Computed values

## amorphous SiO2 of low density, one HF molecule, at one cell's lowest site, centred 2.49 Å from the nearest atom of the undisturbed glass, closest contact H to O 1.59 Å, at rest
r2SCAN+rVV10 results
remark: the glass is a bond-switching model
Bader charge of the molecule: -0.05 e
bond length in the molecule: 0.961 Å
largest displacement of an atom of the glass: 0.12 Å
strain energy of the glass: 0.10 eV